First-principles data

When a near-interfacial O vacancy in the Al2O3/In0.5Ga0.5As(001) heterostructure (As-terminated substrate) (1.3 Å into the amorphous Al2O3 from interface 2, the lower As-terminated (001) face of In0.5Ga0.5As against Al2O3, at a site bonded to 3 Al) is calculated with HISS (remark: one site in one model; includes a wider rearrangement of the stack; not converged with the cell's size; a lower structure may be missing; the same calculation in HSE06 missed its lab check), the transition level above valence band of In0.5Ga0.5As (+2/0) is 0.54 eV.